Computed values

| formula | space group | functional | calculated minimum direct band gap [eV] |
|---|---|---|---|
| CuGa2AsS2 | I-4m2 | HSE06 | 1.140 |